Simulation summary

According to transition-state theory on optB88-vdW//r2SCAN+rVV10, the reaction O-H* + SiH(NMe2)3 → O-SiH(NMe2)2* + HNMe2 (SiH(NMe2)3 = tris(dimethylamino)silane) at a full inhibitor layer of (dimethylamino)trimethylsilane (bound by SiMe3(NMe2) + H* → SiC3H9* + C2H7N; 2.8 per nm²), less one molecule per cell, on amorphous SiO2 with 4.1 OH per nm² (1.45 nm² cell, gas at 10 Pa) (remark: not checked against measurements; a higher saddle may lie on the way; an unconfirmed saddle; one patch of a glass that a learned potential made; the slab has a lower form; with estimated vibrations) has an Arrhenius activation energy Ea with the adsorbed state as initial state, T = 250 °C of 0.94 eV, a log10 of the rate constant from the adsorbed state in s⁻¹ at 250 °C of 2.2 and a base-10 logarithm of the reactive sticking coefficient, 250 °C of -7.8.
At the transition-state theory on r2SCAN+rVV10 level, the reaction Ru(EtCp)(dmpd) → C14H19Ru* + H* (by C-H scission; Ru(EtCp)(dmpd) = (2,4-dimethylpentadienyl)(ethylcyclopentadienyl)ruthenium) at a full inhibitor layer of butanethiol (bound by BuSH → C4H9S* + ½ H2; 5.7 per nm²) on bare Ru(0001) (1.57 nm² cell, gas at 10 Pa) (remark: not checked against measurements; a surface atom is drawn up, over an unknown barrier; from a constrained structure, not a true saddle; with estimated vibrations) shows an Arrhenius activation energy Ea with the adsorbed state as initial state, T = 250 °C of 5.04 eV, a log10 of the frequency factor for reaction of the adsorbed molecule in s⁻¹ at 250 °C of 14.0, a log10 of the rate constant from the adsorbed state in s⁻¹ at 250 °C of -34.6 and a base-10 logarithm of the reactive sticking coefficient, 250 °C of -49.4.